* Pb2TiCaO6 in P4mm: r²SCAN CBM effective mass 0.38 m_e
* ZnCd6MgS8 in P-42m, at 1 GPa: TM CBM effective mass 0.17 m_e
* LaYAl2O6 in P4/mmm: r²SCAN CBM effective mass 0.51 m_e
* CH3Cl3Sn in Pnma: r²SCAN+D3(BJ) CBM effective mass 0.74 m_e
* LuYO3 in Pnma, +3% biaxial strain in the (100) plane: r²SCAN CBM effective mass 0.46 m_e
* PtSn2ZrS8 in P3m1, +3% uniaxial strain along [1-100]: r²SCAN+rVV10 (remark: doubtful) CBM effective mass 0.67 m_e
* GaAlLa2O6 in R-3: PBEsol CBM effective mass 1.40 m_e
* HgZnS2 in P21/m, on the lattice of CdHgS2: HSE06 CBM effective mass 0.22 m_e